First-principles data

crystal, space group, system, theory, remark, result
alpha-Ga₂O₃, No. 167, "C replacing O, q = -1, 1 unpaired spin, defect density 1e20 cm⁻³, without phonon-carrier scattering", PBEsol (partly with r2SCAN force constants) + T-matrix and Boltzmann transport, the same calculation in r2SCAN missed its lab check on dopants that give free carriers; the defect's scattering is probably a little low; leaves out scattering by the defect's spin or reorientation; the change in the bonds probably reaches beyond the atoms calculated, mean phonon-defect scattering rate (1.5 THz) 0.60 ns⁻¹; mean phonon-defect scattering rate (2 THz) 2.2 ns⁻¹; mean phonon-defect scattering rate (3 THz) 46 ns⁻¹; mean phonon-defect scattering rate (4 THz) 53 ns⁻¹; mean phonon-defect scattering rate (6 THz) 30 ns⁻¹; mean phonon-defect scattering rate (8 THz) 89 ns⁻¹
AlSb, No. 216, "Co replacing Al, 1 × 10^20 defects per cm^3, each with charge -1 and 3 unpaired electrons, no phonon scattering by free carriers", PBEsol (partly with r2SCAN force constants) + T-matrix and Boltzmann transport, the same calculation in r2SCAN missed its lab check on dopants that give free carriers; the defect's scattering is probably a little low; leaves out scattering by the defect's spin or reorientation, mean phonon-defect scattering rate (0.5 THz) 0.032 ns⁻¹; mean phonon-defect scattering rate (1 THz) 0.73 ns⁻¹; mean phonon-defect scattering rate (1.5 THz) 6.8 ns⁻¹; mean phonon-defect scattering rate (2 THz) 16 ns⁻¹; mean phonon-defect scattering rate (3 THz) 7.4 ns⁻¹
4H-SiC, P63mc, "W on Si's site, 4H polytype, quasi-cubic (k) Si site, charge +1, 1 unpaired electron, no free-carrier scattering, 1e20 defects/cm³", r2SCAN + T-matrix and Boltzmann transport, "this method missed its lab check on dopants that give free carriers; the defect's scattering is probably a little low; leaves out scattering by the defect's spin or reorientation; rough, as its electronic state depends on the k-points", mean phonon-defect scattering rate (2 THz) 5.7 ns⁻¹; mean phonon-defect scattering rate (3 THz) 430 ns⁻¹; mean phonon-defect scattering rate (4 THz) 410 ns⁻¹; mean phonon-defect scattering rate (6 THz) 120 ns⁻¹; mean phonon-defect scattering rate (8 THz) 110 ns⁻¹; mean phonon-defect scattering rate (12 THz) 91 ns⁻¹
beta-Si3N4, P63/m, "B on Si's site, neutral, 1 unpaired electron, 1e20 defects/cm³", PBEsol (partly with r2SCAN force constants) + T-matrix and Boltzmann transport, the same calculation in r2SCAN missed its lab check; leaves out scattering by the defect's spin or reorientation; this method makes the pure crystal's conductivity far too high; sensitive to a small gap between the defect's levels, mean phonon-defect scattering rate (2 THz) 0.52 ns⁻¹; mean phonon-defect scattering rate (3 THz) 3.6 ns⁻¹; mean phonon-defect scattering rate (4 THz) 4.1 ns⁻¹; mean phonon-defect scattering rate (6 THz) 25 ns⁻¹; mean phonon-defect scattering rate (8 THz) 63 ns⁻¹; mean phonon-defect scattering rate (12 THz) 89 ns⁻¹
GaInZnO₄, No. 160, "Mg interstitial defect, ordered host, 1×10²⁰ defects per cm³ in charge state +2, excluding free-carrier scattering", HSE06 (partly with r2SCAN force constants) + T-matrix and Boltzmann transport, "the same calculation in r2SCAN missed its lab check on dopants that give free carriers; the defect's scattering is probably a little low; the real, disordered material conducts heat much less well", mean phonon-defect scattering rate (0.5 THz) 0.028 ns⁻¹; mean phonon-defect scattering rate (1 THz) 0.46 ns⁻¹; mean phonon-defect scattering rate (1.5 THz) 3.1 ns⁻¹; mean phonon-defect scattering rate (2 THz) 9.4 ns⁻¹
wurtzite ZnO, No. 186, "Co replacing Zn, 1 × 10^20 defects per cm^3, each with charge +1 and 4 unpaired electrons, no phonon scattering by free carriers", HSE06 (partly with r2SCAN force constants) + T-matrix and Boltzmann transport, the same calculation in r2SCAN missed its lab check on dopants that give free carriers; the defect's scattering is probably a little low; leaves out scattering by the defect's spin or reorientation; the change in the bonds probably reaches beyond the atoms calculated; the longest shear waves are probably too slow, mean phonon-defect scattering rate (0.5 THz) 0.0075 ns⁻¹; mean phonon-defect scattering rate (1 THz) 0.091 ns⁻¹
α-GaN, -, "Ce replacing Ga, q = +1, defect density 1×10²⁰ cm⁻³, without phonon-carrier scattering", HSE06 (partly with r2SCAN force constants) + T-matrix and Boltzmann transport, the same calculation in r2SCAN missed its lab check on dopants that give free carriers; the defect's scattering is probably a little low, mean phonon-defect scattering rate (1 THz) 0.44 ns⁻¹; mean phonon-defect scattering rate (1.5 THz) 3.5 ns⁻¹; mean phonon-defect scattering rate (2 THz) 33 ns⁻¹; mean phonon-defect scattering rate (3 THz) 170 ns⁻¹; mean phonon-defect scattering rate (4 THz) 57 ns⁻¹; mean phonon-defect scattering rate (6 THz) 48 ns⁻¹
tetragonal rutile SnO₂, -, "Cl replacing O, q = +1, defect density 1×10²⁰ cm⁻³, without phonon-carrier scattering", PBEsol (partly with r2SCAN force constants) + T-matrix and Boltzmann transport, the same calculation in r2SCAN missed its lab check on dopants that give free carriers; the defect's scattering is probably a little low, mean phonon-defect scattering rate (1.5 THz) 0.85 ns⁻¹; mean phonon-defect scattering rate (2 THz) 11 ns⁻¹; mean phonon-defect scattering rate (3 THz) 41 ns⁻¹; mean phonon-defect scattering rate (4 THz) 38 ns⁻¹; mean phonon-defect scattering rate (6 THz) 64 ns⁻¹; mean phonon-defect scattering rate (8 THz) 58 ns⁻¹
wurtzite AlN, -, "Co replacing Al, 1 × 10^20 defects per cm^3, each with charge +1 and 5 unpaired electrons, no phonon scattering by free carriers", HSE06 (partly with r2SCAN force constants) + T-matrix and Boltzmann transport, the same calculation in r2SCAN missed its lab check on dopants that give free carriers; the defect's scattering is probably a little low; leaves out scattering by the defect's spin or reorientation, mean phonon-defect scattering rate (2 THz) 0.28 ns⁻¹; mean phonon-defect scattering rate (3 THz) 1.7 ns⁻¹; mean phonon-defect scattering rate (4 THz) 7.1 ns⁻¹; mean phonon-defect scattering rate (6 THz) 100 ns⁻¹; mean phonon-defect scattering rate (8 THz) 78 ns⁻¹; mean phonon-defect scattering rate (12 THz) 97 ns⁻¹
cubic BAs, -, "Ti interstitial defect, 1 × 10^20 defects per cm^3, each with charge +1 and 3 unpaired electrons, no phonon scattering by free carriers", HSE06 (partly with r2SCAN force constants) + T-matrix and Boltzmann transport, the same calculation in r2SCAN missed its lab check on dopants that give free carriers; leaves out scattering by the defect's spin or reorientation, mean phonon-defect scattering rate (1.5 THz) 0.30 ns⁻¹; mean phonon-defect scattering rate (2 THz) 1.0 ns⁻¹; mean phonon-defect scattering rate (3 THz) 6.4 ns⁻¹; mean phonon-defect scattering rate (4 THz) 40 ns⁻¹; mean phonon-defect scattering rate (6 THz) 130 ns⁻¹; mean phonon-defect scattering rate (8 THz) 110 ns⁻¹
zinc-blende BP, No. 216, "Cl interstitial defect, q = +1, defect density 1×10²⁰ cm⁻³, without phonon-carrier scattering", r2SCAN + T-matrix and Boltzmann transport, this method missed its lab check on dopants that give free carriers, mean phonon-defect scattering rate (1.5 THz) 0.10 ns⁻¹; mean phonon-defect scattering rate (2 THz) 0.48 ns⁻¹; mean phonon-defect scattering rate (3 THz) 100 ns⁻¹; mean phonon-defect scattering rate (4 THz) 7.2 ns⁻¹; mean phonon-defect scattering rate (6 THz) 110 ns⁻¹; mean phonon-defect scattering rate (8 THz) 110 ns⁻¹
3C-GaP, -, "Al interstitial defect, q = +1, defect density 1×10²⁰ cm⁻³, without phonon-carrier scattering", HSE06 (partly with r2SCAN force constants) + T-matrix and Boltzmann transport, the same calculation in r2SCAN missed its lab check on dopants that give free carriers; the defect's scattering is probably a little low, mean phonon-defect scattering rate (0.5 THz) 0.019 ns⁻¹; mean phonon-defect scattering rate (1 THz) 0.43 ns⁻¹; mean phonon-defect scattering rate (1.5 THz) 5.4 ns⁻¹; mean phonon-defect scattering rate (2 THz) 160 ns⁻¹; mean phonon-defect scattering rate (3 THz) 94 ns⁻¹
zinc-blende ZnSe, F-43m, "Ge on Zn's site, neutral, 1e20 defects/cm³", HSE06 (partly with r2SCAN force constants) + T-matrix and Boltzmann transport, "the same calculation in r2SCAN missed its lab check; from a small supercell, whose images affect the defect strongly", mean phonon-defect scattering rate (0.5 THz) 0.84 ns⁻¹; mean phonon-defect scattering rate (1 THz) 78 ns⁻¹; mean phonon-defect scattering rate (1.5 THz) 80 ns⁻¹; mean phonon-defect scattering rate (2 THz) 47 ns⁻¹; mean phonon-defect scattering rate (3 THz) 27 ns⁻¹
C, No. 227, "substitutional Ba atom, q = -2, defect density 1×10²⁰ cm⁻³, without phonon-carrier scattering", HSE06 (partly with r2SCAN force constants) + T-matrix and Boltzmann transport, "the same calculation in r2SCAN missed its lab check on dopants that give free carriers; from a small supercell, whose images affect the defect strongly", mean phonon-defect scattering rate (4 THz) 81 ns⁻¹; mean phonon-defect scattering rate (6 THz) 140 ns⁻¹; mean phonon-defect scattering rate (8 THz) 51 ns⁻¹; mean phonon-defect scattering rate (12 THz) 62 ns⁻¹; mean phonon-defect scattering rate (16 THz) 130 ns⁻¹; mean phonon-defect scattering rate (24 THz) 170 ns⁻¹
monoclinic ZrO2, P21/c, "As on Zr's site, charge -1, no free-carrier scattering, 1e20 defects/cm³", HSE06 (partly with r2SCAN force constants) + T-matrix and Boltzmann transport, the same calculation in r2SCAN missed its lab check on dopants that give free carriers; the defect's scattering is probably a little low; the host's anharmonic force constants fit less well than usual, mean phonon-defect scattering rate (8 THz) 110 ns⁻¹
c-Si, -, "B interstitial defect, q = -1, defect density 1×10²⁰ cm⁻³, without phonon-carrier scattering", PBEsol (partly with r2SCAN force constants) + T-matrix and Boltzmann transport, "the same calculation in r2SCAN missed its lab check on dopants that give free carriers; rough, as its electronic state depends on the k-points; sensitive to a small gap between the defect's levels", mean phonon-defect scattering rate (1 THz) 0.64 ns⁻¹; mean phonon-defect scattering rate (1.5 THz) 4.7 ns⁻¹; mean phonon-defect scattering rate (2 THz) 32 ns⁻¹; mean phonon-defect scattering rate (3 THz) 120 ns⁻¹; mean phonon-defect scattering rate (4 THz) 120 ns⁻¹; mean phonon-defect scattering rate (6 THz) 130 ns⁻¹